DFT results

compound; symmetry; system; method; result
plutonium monoantimonide; Fm-3m; (001) face, 12.3 Å slab; WC; "density of states within about 0.2 eV of the Fermi level 4.890 states/eV per atom; spin polarisation near the Fermi level 96.80 %; largest spin moment on one atom 4.955 μB"
orthorhombic gadolinium aluminate; -; (100) face, 8.0 Å slab; DFT-PBEsol; largest spin moment on one atom 6.863 μB
A-type yttrium(III) oxide; -; H_O defect (6-fold site), 3.7% H doping; r2SCAN+rVV10; "net spin moment of the cell 1 μB; largest spin moment on one atom 0.098 μB"
Cd4HgS3Se2; R3m; (010) face, 4.2 Å slab; DFT-PBEsol; electron affinity 3.96 eV